First-principles data

Q: What does vdW-DF3-opt2 give for monoclinic Mg₂CoZn₂Hg (No. 12)?
A: The electronic DOS in a window of about ±0.2 eV centered on the Fermi energy is 0.502 states/eV per atom.

Task: estimate the optB88-vdW result for tetragonal TaRhNiCu (No. 119).
Answer: electronic DOS in a window of about ±0.2 eV centered on the Fermi energy 0.465 states/eV per atom and average v_F 4.596 10⁵ m/s

Task: estimate the r2SCAN result for tetragonal Sr₂FeO₂F₂ (No. 139) (ε_[110] = -2.4%, uniaxial).
Answer: electronic DOS in a window of about ±0.2 eV centered on the Fermi energy 0.134 states/eV per atom, spin polarization near the Fermi level -60.06 %, largest local spin magnetic moment μ_spin 3.292 μ_B and energy difference ΔE with respect to the unstrained lattice 5.102 meV per atom

Q: What does LDA give for hexagonal LiRuAs (No. 189)?
A: The electronic DOS in a window of about ±0.2 eV centered on the Fermi energy is 0.333 states/eV per atom.